crystal; symmetry; system; method; remark; result
AlN(10-10) surface with every topmost Al capped by one OH and every topmost N by one H; -; "W atom (in F6W; bonded to 6 F, and to O of the surface) of reacted WF6 (turned into F6OW (with O from the slab, on Al)), surface concentration Γ = 1.08 nm⁻²"; r²SCAN ΔSCF on r²SCAN+rVV10 geometries; "not checked against measurements; the surface is metastable, as it has a lower form; other products may be lower; less sure, as electrons probably drifted into a level that the hole pulls down; less sure for a transition metal in a compound"; "W 4f7/2 XPS peak shift in binding energy, referenced to W with 6 bonded F neighbours in WF6 vapour -3.69 eV; W 4f7/2 BE shift due to final-state effects, referenced to W with 6 bonded F neighbors in WF6 vapor -1.56 eV"
interface model of monoclinic HfO2(001) on a-SiO2; -; "O atom (bonded to 2 Si at 1.58 to 1.69 Å with an angle of 123°; 2.4 Å from the defect's centre; 6.1 Å into the amorphous SiO2 from the interface) at an O vacancy (charge +2; 4.9 Å into the amorphous SiO2 from the interface) in a stack"; r²SCAN ΔSCF on HSE06 geometries; "atoms' shifts narrowly missed their lab check; one small model of the interface; a final state kept from drawing electrons into an empty level"; E_B(O 1s, with defect) − E_B(O 1s, same atom without defect) 2.87 eV
gas-phase reaction e + ZrF4(CO) → CO⁺ + ZrF4 + 2e; -; -; CCSD(T)//ωB97X-D3(BJ); not checked against measurements; thermochemical threshold E_th(0 K) 14.28 eV
O vacancy with 2 N in place of 2 O beside it near the interface of orthorhombic Hf0.5Zr0.5O2(100) on amorphous SiO2; -; depth into orthorhombic Hf0.5Zr0.5O2 from interface 1: 0.3 Å; HSE06 hybrid DFT; "one site in one model; the defect moves or rebonds away from this site; this method missed its lab check"; a_iso (14N, atom with the most spin, q = +1) 28.4 MHz
gallium phosphide GaP; -; phosphorus monovacancy (VP), total magnetic moment 1 μB for q = +2 and 0 μB for q = +1; HISS; "one charge is never the lowest (negative U); this method missed its lab check"; "(+2/+1) defect level above the top of the valence band 0.40 eV; (+2/+1) defect level below the bottom of the conduction band 2.14 eV"
SiH3Cl adsorbed on Si-terminated IrSi(011) (axes b < a < c) precovered with 10.2 F per nm²; -; supercell area of 1.57 nm²; rev-vdW-DF2; "the surface itself rearranges; the layer rearranges into a lower form than its reference; an adsorbed state may be short-lived; it may split as it lands; the layer has a lower arrangement that the search missed; the search may have missed a lower arrangement of the layer; may include a further rebuilding of the surface"; "q_Bader(ads) 0.18 e; change in surface work function after adsorption -0.38 eV; highest harmonic wavenumber of the adsorbate 2240 1/cm"
adsorbate-free Au(111) surface; -; ordered monolayer of the carboxylic acid C7HF5O2 (R-COOH → RCOO* + ½ H2, R = pentafluorophenyl); optB88-vdW on rev-vdW-DF2 geometries; "this kind of calculation missed its lab check; without the herringbone reconstruction"; energetically most favorable coverage on a per-molecule basis (out of 2.75, 3.43 and 3.92) 3.92 molecules/nm²
clean Si(001)-2×1 whose outermost layer is P; -; neutral Sb atom on Si's site, cell area 2.36 nm²; HSE06-D3(BJ)//r²SCAN+rVV10; "a carrier lies partly on the slab's underside; its electronic state is in doubt; its k-points omit Γ, so the gap may be too wide"; "computed gap of the thin slab with its surface states (with Sb in the third atomic layer (between the dimer rows)) 0.15 eV; highest occupied level of the slab (with Sb in the third atomic layer (between the dimer rows), relative to vacuum) -4.65 eV; lowest unoccupied level of the slab (with Sb in the third atomic layer (between the dimer rows), relative to vacuum) -4.50 eV; computed gap of the thin slab with its surface states (with Sb in the fourth atomic layer (under a dimer row)) 0.12 eV; highest occupied level of the slab (with Sb in the fourth atomic layer (under a dimer row), relative to vacuum) -4.63 eV; lowest unoccupied level of the slab (with Sb in the fourth atomic layer (under a dimer row), relative to vacuum) -4.51 eV"
surface dissociation step HfH(NH)Cl* + * → Hf(NH)Cl* + H* on Hf/N-terminated HfN(100); -; -; r²SCAN+rVV10//rev-vdW-DF2; the same calculation in rev-vdW-DF2 missed its lab check; activation energy from the adsorbed reactant 0.91 eV
CO2 adsorbed on the Al-terminated Ni2Al3(10-11) surface; -; -; RPBE//rev-vdW-DF2; the same calculation in rev-vdW-DF2 missed its lab check; "adsorption energy (negative values indicate binding) -1.20 eV; energy of formation from H2O(g), CH4(g) and H2(g) 0.82 eV"
Mo-Al compound Mo3Al; Pm-3n; zirconium atom occupying a molybdenum lattice site (ZrMo); RPBE on r²SCAN geometries; not checked against measurements; dissolution energy of Zr with elemental bulk Zr and Mo as reference states 0.25 eV
reaction 1/2 [ScCl3]2(g) + 5/2 SiH3CH3(g) → ScSi(s) + 3/2 SiCl2(g) + 5/2 H2(g) + 5/2 CH4(g); -; -; CCSD(T) with measured sublimation enthalpies and rev-vdW-DF2's formation energy of the solid; -; ΔH_rxn(298 K) 2.87 eV
a single Na adatom on bare InAs(110); -; -; r²SCAN+rVV10; this method missed its lab check on barriers; second-lowest directional hopping barrier for surface diffusion 0.613 eV
gallium arsenide GaAs; -; tellurium-vacancy pair (TeAs–VGa), charge -1, spin 1/2, about Cs symmetry, nucleus: Te with 3 Ga at 2.63 to 2.65 Å, part of the defect, 3.71 Å from the atom with the most spin; HSE06 hybrid DFT; "sensitive to the k-mesh; rough, as it's sensitive to the k-mesh; the isotropic part lacks core polarization; in a test radical the isotropic part was over 25% off the all-electron value"; "¹²⁵Te isotropic hyperfine parameter a -1.86 MHz; anisotropic ¹²⁵Te hyperfine constant b (A∥ = a + 2b) -9.22 MHz"
amorphous 1:4:1 indium-gallium-zinc oxide; -; "O atom (bonded to 2 In and 2 Ga; to 1 In and 2 Ga without the defect; 3.30 Å from the defect) at an O vacancy (charge 0; the missing O was bonded to 1 In and 2 Ga; nearest metals Ga at 1.8 Å, In at 1.8 Å, Ga at 2.6 Å, Ga at 3.3 Å and Ga at 3.3 Å)"; LAK on r²SCAN geometries; "such values missed their lab check; a learned potential made the glass"; oxygen-17 quadrupolar coupling C_Q 2.77 MHz
non-crystalline Ga-Zn oxide of metal composition Ga:Zn = 1:1; -; Zn atom (bonded to 4 O at 1.89 to 2.05 Å) (the lower in coupling of 2 such), sample 3, generated by quenching, no defect introduced; r²SCAN with semicore states; "such values missed their lab check; a learned potential made the glass"; ⁶⁷Zn quadrupolar coupling constant C_Q -23.2 MHz
Si(110) covered with hydrogen except at the reacting site; -; "band of the symmetric Ge-H stretch of GeH3 bonded to Si (mixed with the symmetric Ge-H stretch of GeH3 bonded to Ge; one mode per cell) at the reacting site after the step Ge2H6(g) → GeH3* + GeH3* (at two bonded surface atoms (bare Si and bare Ge)), 1.3 nm² surface cell"; DFT (PBEsol); "not checked against measurements; the product may have lower forms"; per-cell infrared absorption intensity for light polarized normal to the surface 9.9 km/mol
amorphous 1:3:2 indium-gallium-zinc oxide; -; "O atom (bonded to 2 Ga and 1 Zn; 2.92 Å from the defect) at interstitial H (charge +1; as a hydroxyl; nearest metals Ga at 2.4 Å, Zn at 2.6 Å, Ga at 2.7 Å, Ga at 2.9 Å and Zn at 3.0 Å)"; LAK on r²SCAN geometries; "such values missed their lab check; a learned potential made the glass"; oxygen-17 quadrupolar coupling C_Q 4.96 MHz
the reaction N2H4* → NH2NH* + H* on Ru(10-15) precovered with 1.8 (EtCp) per nm²; -; 1.69 nm² cell; optB88-vdW//rev-vdW-DF2; "the same calculation in rev-vdW-DF2 missed its lab check on clean surfaces' barriers; any barrier to entering the layer is left out"; transition-state energy relative to the gas-phase reactant -0.81 eV
Ta at the coincidence interface of Ir(111) with Si-terminated 3C-SiC(111); -; one solute atom per 0.77 nm², matched at 4:3 surface cells, rotated by 30°, SiC strained by 1.9% and 1.9%; DFT (PBEsol); "the same calculation in r2SCAN missed its lab check; an idealized interface, with no sites tried inside the SiC; the conductor would break within itself first; includes a transfer of charge that parted faces wouldn't have"; Rice-Wang embrittlement energy per solute atom, signed negative for embrittlers and positive for cohesion enhancers, solute ending up on the SiC fracture surface 3.88 eV
gas-phase reaction Mo(MeCp)(CO)2(NO) + Si(NH2)4 → Mo(NHSi(NH2)3)(CO)2(NO) + MeCpH; -; "second reactant: a molecular model of an amino group; surface modeled: silicon nitride; MeCpH: 1-methylcyclopentadiene"; ωB97X-D3(BJ); the new group bends back onto the metal, which a surface may not allow; "ΔS_rxn at 298 K and 1 bar 17.1 J/(mol K); ΔZPE of reaction -1.5 kJ/mol"
non-crystalline Ga-Zn oxide of metal composition Ga:Zn = 5:1; -; "O atom (bonded to 3 Ga; 3.57 Å from the defect) at an O vacancy (charge 0; the missing O was bonded to 1 Ga and 2 Zn; nearest metals Ga at 1.5 Å, Zn at 1.6 Å, Zn at 2.5 Å, Ga at 3.2 Å and Ga at 3.5 Å)"; r2SCAN meta-GGA; "not checked against measurements; a learned potential made the glass; with the core hole its sign may differ"; "initial-state O 1s core-level binding energy shift relative to the O average in the defect-free film 0.21 eV; O 1s binding energy shift without final-state effects, relative to the same atom in the absence of the defect 0.03 eV"
β-ZrF4(100) with one added ZrF4 unit; -; reaction Zr* + 4 F* + CF3COOH(g) → ZrF3(CF3COO)(g) + HF(g) at the added Zr atom (originally bonded to 6 F), 1.54 nm² cell; r²SCAN+rVV10; this method missed its lab check on which materials etch; overall ΔE per removed atom 2.29 eV
As2Se3 in the amorphous state; -; reaction As-As + H2 → As-H + H-As of one molecule with one As-As bond, at one 2.54 Å bond picked for a low transition state, with the attacked As bonded to 2 Se and 1 As, and the leaving As to 2 Se and 1 As at angles of 84° and 99° to the bond, with the molecule beside it, before it reacts; r²SCAN+rVV10; a learned potential made the glass; "distance d between the As at the site of attack and the leaving As 2.53 Å; As–H distance (attacked atom to the molecule's attacking atom) 6.16 Å; d(H_attacking–H_transferred) 0.75 Å; distance between the leaving As and the transferred H 4.67 Å"
In-doped wurtzite GaN with In on 16.7% of cation sites; -; (0001) film, +3% biaxial strain, Ga40In8N48 SQS cell, homogeneous polarization switching via the h-BN-like structure; DFT (PBEsol); not checked against measurements; "energy barrier to polarisation reversal, ΔE_b 395.8 meV per formula unit; energy of the polarization-reversed state with respect to the starting state, for a fixed dopant arrangement 0.0 meV per formula unit; ferroelectric polarization P_s along c, half of the total reversal 2P_s 117.7 μC cm⁻²"
interstitial O in the subsurface of Si-terminated ZrSi2(021); -; c < a < b, 1.6 O nm⁻², lowest-energy position down to 2.58 Å below the surface; rev-vdW-DF2; -; "ν_min(O) (lowest of 3 modes, fixed host) 226 1/cm; second lowest of the three O normal-mode frequencies in a rigid host 433 1/cm; O vibrational frequency (highest of three modes, frozen lattice) 710 1/cm"
adsorbed Ni monomer at a type-B step (triangular microfacet) on Pt(111); -; -; transition-state theory on PBEsol; the same calculation in r2SCAN+rVV10 missed its lab check on barriers; "terrace hopping rate per path at 25 °C 1.8e+08 s⁻¹; terrace hopping rate per path at 100 °C 1.3e+09 s⁻¹; terrace hopping rate per path at 250 °C 1.2e+10 s⁻¹; terrace hopping rate per path at 400 °C 4.1e+10 s⁻¹"
gaseous InMeF; -; name: fluoro(methyl)indium; binary-encounter-Bethe (BEB) theory on G0W0 levels//ωB97X-D3(BJ); not checked against measurements; "⟨σ_ion v⟩ for Maxwellian electrons at kT_e = 2 eV 2.8e-16 m³/s; ⟨σ_ion v⟩ for Maxwellian electrons at kT_e = 3 eV 1.9e-15 m³/s; ⟨σ_ion v⟩ for Maxwellian electrons at kT_e = 5 eV 1.1e-14 m³/s; ⟨σ_ion v⟩ for Maxwellian electrons at kT_e = 10 eV 5.7e-14 m³/s"
Si DB with Si_2O backbonding near the HfSiO4/Si(001) interface; -; 0.7 Å into the Si from interface 1, the upper (001) face of Si against HfSiO4, total charge +1, reaction: Si-H → bare Si + H in a nearby bond; HISS + transition-state theory with a kT/h prefactor; "one path at one site in one model; the same calculation in HSE06 missed its lab check"; "base-10 logarithm of the reverse rate constant (s⁻¹) including zero-point energy at 125 °C 2.3; base-10 logarithm of the reverse rate constant (s⁻¹) including zero-point energy at 400 °C 6.9"
formation of RhH(SiH2Cl)Cl(PF3)3 from RhH(PF3)3 and SiH2Cl2 by gas-phase oxidative addition; -; -; transition-state theory with Eckart tunneling on ωB97M-V//ωB97X-D3(BJ); "this method missed its lab check on rates; may be far slower at low pressure"; "log10 of the per-collision reaction probability at 100 °C in the high-pressure limit -10.7; log10 of the per-collision reaction probability at 200 °C in the high-pressure limit -9.9; log10 of the per-collision reaction probability at 300 °C in the high-pressure limit -9.4; log10 of the per-collision reaction probability at 400 °C in the high-pressure limit -9.0"
reaction Ti(N(CH3)2)2(NH2)Cl* → Ti(N(CH3)2)2(NH2)* + Cl* on TiN(100); -; -; non-spin-polarized r²SCAN+rVV10//rev-vdW-DF2; "the same calculation in rev-vdW-DF2 missed its lab check; these minima needn't be the lowest"; "forward activation energy from the local minimum immediately preceding the transition state 0.607 eV; intrinsic reverse barrier from the local minimum adjoining the transition state on the product side 0.210 eV"
wurtzite ZnO; P63mc; Pt on Zn's site, net spin 0 μB at charge 0 and 1 μB at charge -1, in a metastable form at charge 0; HSE06 + one-dimensional multiphonon theory; such values missed their lab check badly, and real capture can be far faster; "direct nonradiative multiphonon electron capture cross section at T = 300 K, initial charge state 0 1.5e-15 cm²; direct nonradiative multiphonon electron capture cross section at T = 150 K, initial charge state 0 2.2e-16 cm²; direct nonradiative multiphonon electron capture cross section at T = 450 K, initial charge state 0 3.1e-15 cm²; nonradiative electron capture coefficient at 300 K, direct multiphonon emission, for a center initially in charge state 0 3.5e-08 cm³/s; apparent activation energy for thermally activated electron capture, from σ_n(T) near 300 K, capture at charge 0 0.06 eV"